Calculated properties

## tetragonal Li2HgPbTe4 (I-42m)
optB86b-vdW results
computed band gap: 0.00 eV

## monoclinic NiTi (P21/m), uniaxially strained by -1% along [100]
HSE06 hybrid DFT results
computed band gap: 0.00 eV
measured: unstrained NiTi (martensite, P21/m): band gap 0 eV (metallic, no gap)

## tetragonal SnTiGe2Te2 (P4mm), uniaxially strained by -1.2% along [001]
DFT-LDA results
computed band gap: 0.00 eV

## Pt3Rh (Pm-3m), at 2 GPa
r2SCAN meta-GGA results
computed band gap: 0.00 eV

## tetragonal Ba2MgS2Br2 (I4/mmm), -1% (100) biaxial strain
HSE06 hybrid DFT results
computed band gap: 3.45 eV

## trigonal Be3Hg2ZnSe6 (P3m1)
LC-ωPBE results
computed band gap: 5.64 eV

## monoclinic CuAl2Se3I (Cm), under 8 GPa
HSE06 hybrid DFT results
computed band gap: 2.35 eV

## Zn3In (R-3m)
HSE06 hybrid DFT results
computed band gap: 0.00 eV

## cubic RbCsO (F-43m)
DFT-LDA results
computed band gap: 1.71 eV

## hexagonal Cd2MnS3 (P63mc)
r2SCAN meta-GGA results
remark: not the ground state
computed band gap: 1.07 eV

## monoclinic CaGe3S4 (Pm), +2.4% (010) biaxial strain
evGW0@r2SCAN results
computed band gap: 1.19 eV

## hexagonal Ti2MoS4Se2 (P-6m2)
MS0 results
computed band gap: 0.00 eV

## monoclinic Ca2Pb3O8 (C2/m)
HISS results
computed band gap: 3.08 eV

## rhombohedral RaB2H6 (R3m)
HSE06 hybrid DFT results
computed band gap: 4.87 eV

## monoclinic ordered Sc3SiTe1.5Se0.5 (C2)
WC results
computed band gap: 0.00 eV

## monoclinic K3GeSe3 (C2/m), -3.6% biaxial strain parallel to (010), zero out-of-plane strain
HSE06 hybrid DFT results
computed band gap: 2.93 eV

## triclinic AcAg2BSeS3 (P1)
HSE06 hybrid DFT results
remark: doubtful
computed band gap: 1.43 eV

## monoclinic SrSbS2Cl (C2/m)
HSE06 hybrid DFT results
computed band gap: 2.16 eV

## orthorhombic ordered Hf0.5Zr0.5VSn (Cmcm)
HSE03 results
computed band gap: 0.00 eV

## double perovskite MgLa2GeO6
HSE06 hybrid DFT results
computed band gap: 6.20 eV

## monoclinic CdZn2Te3 (Cc), +1.5% biaxial strain parallel to (001), zero out-of-plane strain
r2SCAN meta-GGA results
computed band gap: 1.34 eV

## tetragonal TaGeP (P4/nmm)
HISS results
computed band gap: 0.00 eV

## rhombohedral FrYSe2 (R-3m), +1.6% axial strain along [11-20] at fixed cross-section
r2SCAN meta-GGA results
computed band gap: 2.23 eV

## orthorhombic Mg3Hf3NiPd5 (Cmm2), under 16 GPa
TPSS results
computed band gap: 0.00 eV